Simulation summary

At the DFT (PBE) level, tin germanide (Sn$_{4}$Ge$_{3}$) (C2/m, No. 12) (+2.4% biaxial strain in the (010) plane) shows a longest Sn bond length in the first coordination shell of 3.837 Å and a lattice strain perpendicular to the (010) planes of -4.117 %. According to DFT (PBE), AgCu3Ni2Sn2 (Amm2) has a longest Sn bond length in the first coordination shell of 2.867 Å. According to DFT (PBE), SnSi$_{3}$O$_{8}$ (C2/m, No. 12) (+1% uniaxial strain along [010]) has a longest Sn bond length in the first coordination shell of 2.062 Å and a mean lateral strain ε$_{lat}$ of -0.337 %. According to DFT (PBEsol), intermetallic Pt$_{3}$Cd$_{3}$Sn$_{2}$ (Pm, No. 6) (+2% uniaxial strain along [001]) has a longest Sn bond length in the first coordination shell of 2.952 Å and a mean lateral strain ε$_{lat}$ of -0.632 %. According to DFT (PBE), intermetallic Ag$_{5}$CuSn$_{2}$ (Pm, No. 6) (+1.5% uniaxial strain along [100]) has a longest Sn bond length in the first coordination shell of 3.072 Å and a mean lateral strain ε$_{lat}$ of -0.524 %. At the DFT (PBE) level, SnGe$_{2}$N$_{4}$ (Imma, No. 74) shows a longest Sn bond length in the first coordination shell of 2.161 Å. At the DFT (PBEsol) level, Sn2GeSi3N8 (Pm) (+3.6% biaxial strain in the (001) plane) shows a longest Sn bond length in the first coordination shell of 2.063 Å and a lattice strain perpendicular to the (001) planes of -2.967 %. At the DFT (PBE) level, Ge5SnN8 (Pm) (+1% biaxial strain in the (100) plane) shows a longest Sn bond length in the first coordination shell of 2.047 Å and a lattice strain perpendicular to the (100) planes of -0.834 %. At the DFT (PBEsol) level, tin platinum sulfide (SnPtS$_{4}$) (Imma, No. 74) shows a longest Sn bond length in the first coordination shell of 2.574 Å. At the DFT (PBE) level, SnBi$_{2}$Se$_{2}$S (Imm2, No. 44) (+0.5% uniaxial strain along [010]) shows a longest Sn bond length in the first coordination shell of 3.112 Å and a mean lateral strain ε$_{lat}$ of -0.094 %. At the rev-vdW-DF2 level, SnGe$_{3}$Se$_{4}$ (Pm, No. 6) (-0.75% biaxial strain in the (001) plane) shows a longest Sn bond length in the first coordination shell of 2.813 Å and a lattice strain perpendicular to the (001) planes of 0.294 %. At the DFT (PBE) level, rubidium tin oxide (Rb$_{2}$SnO$_{2}$) (P2$_{1}$2$_{1}$2$_{1}$, No. 19) (-1.5% biaxial strain in the (001) plane) shows a longest Sn bond length in the first coordination shell of 2.113 Å and a lattice strain perpendicular to the (001) planes of 0.469 %. At the DFT (r2SCAN) level, monoclinic potassium hexachlorostannate (+1.6% biaxial strain in the (010) plane) shows a longest Sn bond length in the first coordination shell of 2.455 Å. According to DFT (PBEsol), intermetallic Mn$_{5}$FeSn$_{2}$ (Amm2, No. 38) (+2% uniaxial strain along [010]) has a longest Sn bond length in the first coordination shell of 2.741 Å and a mean lateral strain ε$_{lat}$ of -0.567 %. At the DFT (PBEsol) level, Ag6GaSn (Pmm2) shows a longest Sn bond length in the first coordination shell of 2.958 Å. At the DFT (PBE) level, SnWO5 (Pmn21) (-1.5% uniaxial strain along [100]) shows a longest Sn bond length in the first coordination shell of 2.132 Å and a mean lateral strain ε$_{lat}$ of 0.511 %.